{"formula": "monoclinic zirconium dioxide", "case": "Nb_Zr-Sr_Zr complex, charge -2, spin 1/2, about C1 symmetry, nucleus: Zr with 7 O at 1.99 to 2.31 Å, 3.92 Å from the atom with the most spin", "xc": "DD-PBE0 on HSE06 geometries", "remark": "hardly checked against measurements for such a metal; the isotropic part is numerically unsure by about 3 MHz; the isotropic part lacks core polarization", "⁹¹Zr isotropic hyperfine coupling constant [MHz]": 4.43}